We ran DFT-LDA on Ru₂B₃ (P6₃/mmc) (under +1.12% shear between [11-20] and [0001]) and found that its density of electronic states g(E) within roughly 0.2 eV on either side of the Fermi level is 0.209 states/eV per atom.
We ran vdW-DF2 on TiCo₇ (Fm-3m) (remark: doubtful: it includes the strain energy of another functional's geometry) and found that its formation energy is 0.0 eV per atom.
We ran r2SCAN+D3(BJ) on Sb₂Si₃S₉ (P6₃/m) ((0001) plane strained biaxially by -2%) and found that its a-axis lattice constant is 8.241 angstrom, its lattice constant c is 11.90 angstrom, its density is 2.924 g/cc, its avg. NN distance rNN is 2.164 angstrom, its shortest Sb–neighbor distance in the first coordination shell is 2.481 angstrom and its longest Sb–X distance (X = first-shell neighbor) is 2.481 angstrom.
We ran r2SCAN meta-GGA on TiCuAg₃Al (Amm2) and found that its a-axis lattice constant is 4.574 angstrom, its unit cell dimension b is 4.619 angstrom, its lattice constant c is 8.875 angstrom, its density is 8.183 g/cc and its avg. NN distance rNN is 2.700 angstrom.
When Ta₄TiC₅ (R-3m) is calculated with r2SCAN+rVV10 (remark: doubtful: it includes the strain energy of another functional's geometry), the formation energy is -0.8 eV per atom.
When CIn₄Cl₆O (R3m) (under an applied pressure of 1 GPa) is calculated with DD-RSH-CAM, the calculated Eg^dir is 3.593 eV.
When Cr₂FeGaN (P4/mmm) (+2.4% (001) biaxial strain, out-of-plane dimension fixed) is calculated with MACE-MPA-0 (machine-learned potential), the elastic strain energy is 10.95 meV atom⁻¹ and the mean biaxial stress (tension positive) is 5.758 GPa.
We ran PET-MAD-S 1.6 (machine-learned potential) on Cu₃AsTe₄ (I-42m) and found that its softest optical mode frequency at q = 0 (negative if unstable) is 57.97 cm^-1.
We ran HSE06 hybrid DFT on Y₃PdNiCuSi₃ (P-6) ((0001) plane strained biaxially by +1.2%) and found that its calculated E_gap is 0.0 eV.
When Ba₂IrCrO₆ (Fm-3m) is calculated with PBE+U, the a-axis lattice constant is 8.072 angstrom.
We ran TASK on cubic NO2 (Im-3) and found that its calculated Eg^dir is 3.421 eV.
We ran DFT-LDA on WCu₇ (Fm-3m) (constrained to the WRh₇ lattice) and found that its calculated E_gap is 0.0 eV.